Simulation summary

## PbB2ZrO6 in R-3, at 4 GPa
PET-OMAD-S (machine-learned potential) results
volume: 11.8 Å³/atom

## Ni₅Cd in P6̄2m, hexagonal
LDA results
remark: doubtful: it includes the strain energy of another functional's geometry
energy of formation: 0.10 eV/atom

## Hg2Cd4S3Se3 in P3m1, on the lattice of Hg2Zn4S3Se3
TASK results
calculated smallest direct gap: 1.276 eV

## lithium orthoantimonate (Li₃SbO₄) in I4/mmm, tetragonal
PET-OMat-S (machine-learned potential) results
lowest optical phonon at the zone centre (negative if imaginary): -163.9 cm⁻¹

## CsLaSeTe in R3m, rhombohedral
BLYP results
energy of formation: -1.75 eV/atom

## IrIn₃O₆ in R3̄, rhombohedral
PBEsol results
energy of formation: -1.37 eV/atom

## CdPbSTe in I4̄m2, tetragonal
r2SCAN results
energy of formation: -0.47 eV/atom

## ReLi₂I₆ in P3̄1m, trigonal
r2SCAN results
remark: not the ground state
hole mass (harmonic mean over directions): 1.201 m_e
largest spin moment on one atom: 2.312 μB

## C₁₁H₂₄Cl₆Tl₂Te₂ in P1̄, triclinic
PET-MAD-S 1.6+D3(BJ) (machine-learned potential) results
remark: without LO-TO splitting
top optical phonon: 3135 cm-1

## PtBr2I2 in Cmmm
r2SCAN+D3(BJ) results
remark: doubtful
mean electron mass: 0.28 m_e

## CsBrCl2 in P63/mmc, +3% biaxial strain in the (0001) plane
r2SCAN results
remark: doubtful
hole mass (harmonic mean over directions): 2.304 m_e

## NbAl₄C₅ in I4/m, tetragonal
SevenNet-l3i5 (machine-learned potential) results
elastic constant C44: 95.24 GPa
Poisson's ratio (Hill average): 0.335
longitudinal speed of sound in a polycrystal: 8.560 km/s
transverse speed of sound in a polycrystal: 4.260 km/s
elastic Debye temperature: 657.2 K

## Ga₂TeSe₄ in C2/m, monoclinic
vdW-DF3-opt2 results
calculated band gap: 0.97 eV

## Zr₃PtS₆Se₂ in R3̄m, rhombohedral, uniaxial strain ε = +1.6% along [0001]
r2SCAN50 results
calculated smallest direct gap: 3.546 eV

## Sn₂HfSSe₅ in P3m1, trigonal, uniaxial strain ε = +0.75% along [11̄00]
PET-OMat-S+D3(BJ) (machine-learned potential) results
volume: 25.0 Å³/atom

## GaMnInF₆ in P312, trigonal
TASK results
net moment: 0.56 μB/atom